Simulation summary

compound; system; functional; remark; result
reaction Al(iPr-amd)(C2H5)2* → Al(iPr-amd)(C2H5)* + C2H5* on Al-terminated θ-CuAl2(001); iPr-amd: N,N'-diisopropylacetamidinate; harmonic transition-state theory on RPBE//rev-vdW-DF2; -; "log10 of the reverse reaction rate per site in s⁻¹ at unit coverages and 300 °C -3.4; log10 γ at 300 °C, γ = reaction probability per gas-surface collision -29.0"
the reaction SiH2Cl2* → SiHCl2* + H* on Ru(0001); -; harmonic transition-state theory on RPBE//rev-vdW-DF2; "it probably has a faster way to split; no saddle, as the path falls straight to the products; a reactant or product has no intact minimum"; log10 of the reverse reaction rate per site in s⁻¹ at unit coverages and 300 °C -9.1